Computed values

[rev-vdW-DF2] 5-atom palladium cluster supported on hydroxylated α-Al2O3(0001) bearing 15.3 bridging OH per square nanometre, most stable structure located, not reacted with the substrate (remark: the same calculation in r2SCAN+rVV10 missed its lab check): binding energy per atom against isolated adatoms (positive if bound) = 1.02 eV, energy per atom relative to the bulk metal = 1.79 eV, binding energy per atom against free atoms (positive if bound) = 2.24 eV, energy to split into adsorbed clusters of 3 and 2 atoms = 3.17 eV
[rev-vdW-DF2] a 6-atom Zn cluster on bare monoclinic HfO2(-111), lowest form found, unreacted with the surface (remark: the same calculation in r2SCAN+rVV10 missed its lab check): binding energy per atom against isolated adatoms (positive if bound) = 0.19 eV, energy to detach one atom as an isolated adatom = 0.26 eV, energy per atom relative to the bulk metal = 0.65 eV, binding energy per atom against free atoms (positive if bound) = 0.45 eV, energy to split into adsorbed clusters of 4 and 2 atoms = 0.57 eV, energy to split into adsorbed clusters of 3 and 3 atoms = 0.52 eV
[r2SCAN+rVV10] adsorbed palladium cluster of 3 atoms on the clean Ti-terminated TiN(111) surface, most stable structure located, not reacted with the substrate (remark: this method missed its lab check; the program warned about an electronic state; the slab's magnetism may be an artefact): binding energy per atom against isolated adatoms (positive if bound) = 0.12 eV, energy to detach one atom as an isolated adatom = 0.26 eV, binding energy per atom against free atoms (positive if bound) = 5.13 eV
[r2SCAN+rVV10] a 3-atom Rh cluster on bare β-Mo2N(001), lowest form found, unreacted with the surface (remark: this method missed its lab check; rests on an intact structure that is metastable against reacting with the surface; the slab's magnetism may be an artefact): binding energy per atom against isolated adatoms (positive if bound) = -0.09 eV, energy to detach one atom as an isolated adatom = 0.31 eV, energy per atom relative to the bulk metal = 0.74 eV, binding energy per atom against free atoms (positive if bound) = 5.05 eV
[RPBE] Al6/Cu(100), most stable structure located, not reacted with the substrate (remark: the same calculation in r2SCAN+rVV10 missed its lab check; a larger cell may hold a lower, longer shape): binding energy per atom against isolated adatoms (positive if bound) = 0.28 eV, energy to detach one atom as an isolated adatom = 0.54 eV, energy per atom relative to the bulk metal = -0.16 eV, binding energy per atom against free atoms (positive if bound) = 3.31 eV, energy to split into adsorbed clusters of 4 and 2 atoms = 0.59 eV, energy to split into adsorbed clusters of 3 and 3 atoms = 0.81 eV
[PBEsol] a 6-atom Cu cluster on Rh(111), lowest form found, unreacted with the surface (remark: the same calculation in r2SCAN+rVV10 missed its lab check): binding energy per atom against isolated adatoms (positive if bound) = 0.41 eV, energy to detach one atom as an isolated adatom = 0.60 eV, energy per atom relative to the bulk metal = 0.23 eV, binding energy per atom against free atoms (positive if bound) = 3.84 eV, energy to split into adsorbed clusters of 4 and 2 atoms = 0.92 eV, energy to split into adsorbed clusters of 3 and 3 atoms = 0.84 eV
[rev-vdW-DF2] 2-atom Bi cluster on H-covered Si(100)-(2×1), each dimer atom bearing one H, most stable structure located, not reacted with the substrate (remark: the same calculation in r2SCAN+rVV10 missed its lab check; rests on an intact structure that is metastable against reacting with the surface): binding energy per atom against isolated adatoms (positive if bound) = 1.33 eV, energy to detach one atom as an isolated adatom = 2.65 eV
[HSE06+D3(BJ)//r2SCAN+rVV10] Ru2 cluster adsorbed on clean InP(110), most stable isomer identified, with any surface reaction (remark: the same calculation in r2SCAN+rVV10 missed its lab check; an atom lies within the surface; may include a change of the surface itself; it reacts with the surface, and a lower structure may well be missing): binding energy per atom against isolated adatoms (positive if bound) = 0.84 eV
[PBEsol] a 2-atom Au cluster on α-cristobalite SiO2(101) with 4.9 F per nm², lowest form found, unreacted with the surface (remark: the same calculation in r2SCAN+rVV10 missed its lab check): binding energy per atom against isolated adatoms (positive if bound) = 1.39 eV, energy to detach one atom as an isolated adatom = 2.77 eV, energy per atom relative to the bulk metal = 2.24 eV, binding energy per atom against free atoms (positive if bound) = 1.50 eV
[PBEsol] Ta_3/1T-HfS2 (monolayer), most stable structure located, not reacted with the substrate (remark: the same calculation in r2SCAN+rVV10 missed its lab check; a much lower form may have been missed; rests on an intact structure that is metastable against reacting with the surface): binding energy per atom against isolated adatoms (positive if bound) = -0.10 eV, energy to detach one atom as an isolated adatom = 0.75 eV, energy per atom relative to the bulk metal = 2.69 eV, binding energy per atom against free atoms (positive if bound) = 6.24 eV
[PBEsol] Mo3 cluster adsorbed on clean TiC(100), most stable structure located, not reacted with the substrate (remark: the same calculation in r2SCAN+rVV10 missed its lab check; rests on an intact structure that is metastable against reacting with the surface): binding energy per atom against isolated adatoms (positive if bound) = 0.78 eV, energy to detach one atom as an isolated adatom = 1.38 eV, energy per atom relative to the bulk metal = 1.90 eV, binding energy per atom against free atoms (positive if bound) = 5.22 eV
[r2SCAN+rVV10] Ni_6/ML-MoS2 (ML = monolayer), most stable structure located, not reacted with the substrate (remark: this method missed its lab check): binding energy per atom against isolated adatoms (positive if bound) = 0.14 eV, energy to detach one atom as an isolated adatom = 0.22 eV, energy per atom relative to the bulk metal = 1.44 eV, binding energy per atom against free atoms (positive if bound) = 3.41 eV, energy to split into adsorbed clusters of 4 and 2 atoms = 0.38 eV, energy to split into adsorbed clusters of 3 and 3 atoms = 0.31 eV